Simulation summary

InGaAlAs2Sb [Pmm2], (1+1) SL
functional: PET-OMat-S (machine-learned potential)
average volume per atom: 27.7 Å³ per atom

GeSe, freestanding sheet, 2L, θ = 180°, Ge atop Ge
functional: LDA
interlayer binding energy of the bilayer: 0.238 J/m^2

ordered Hf0.5Ti0.5TaN2 [Pmm2], (2+2) SL
functional: PET-MAD-S 1.6 (machine-learned potential)
formation energy: -1.63 eV per atom

ordered Hg0.5Zn0.5Se0.5S0.5 [R3m], (1+1) SL
functional: GGA-PBE
remark: doubtful
second-order elastic constant C44: 17.87 GPa
isotropic Poisson ratio (VRH): 0.338
longitudinal sound speed in the polycrystalline material: 3.487 km/s
shear sound speed (polycrystalline): 1.726 km/s
Debye temperature ΘD from the average sound velocity: 196.8 K

MnBi2Te4, sheet, two layers, turned 180°, Te over Te
functional: vdW-DF-cx
largest atomic spin magnetic moment: 4.286 Bohr magnetons

YCl, freestanding sheet, 2L, θ = 180°, Cl atop Y
functional: vdW-DF2
workfunction: 4.98 eV

CoPd2Ni2 [R3m]
functional: GGA-PBEsol
near-Fermi-level density of states (DOS, window half-width ≈ 0.4 eV): 1.329 states/eV per atom
spin polarization near EF: -60.69 %
largest atomic spin magnetic moment: 1.830 Bohr magnetons

Y2InN3 [Immm]
functional: GGA-PBE
lattice parameter a: 3.441 Å
cell length b: 4.882 Å
c-axis lattice parameter: 10.16 Å
mass density: 6.509 g cm⁻³
average nearest-neighbor distance: 2.411 Å
average bond length from In to its 6 closest atoms: 2.432 Å

HgGeSe2, freestanding sheet, 2L, parallel orientation, Se eclipsing Se
functional: LDA
remark: doubtful: the smearing may have much effect on the result
CBM depth below vacuum: 5.61 eV

ScBiSe2Te, freestanding sheet, 2L, θ = 180°, Te atop Sc
functional: HSE
calculated band gap: 0.47 eV

TaPbS2 [P6_3/mmc]
functional: RPBE
remark: doubtful: it includes the strain energy of another functional's geometry
formation energy: -0.75 eV per atom

MoWB8 [Pmmm], 1 + 1 superlattice
functional: GGA-PBEsol
formation energy: -0.19 eV per atom